Calculated properties

We ran DFT-r2SCAN on interstitial Br in Ti5Si3 (space group P63/mcm) (most stable site, Br next to 6 Ti) and found that its smallest ħω of the three localized Br modes in a rigid host lattice is 27 meV, its intermediate ħω of the three localized Br modes in a rigid host lattice is 28 meV and its highest vibrational mode energy ħω of Br (host atoms fixed) is 28 meV.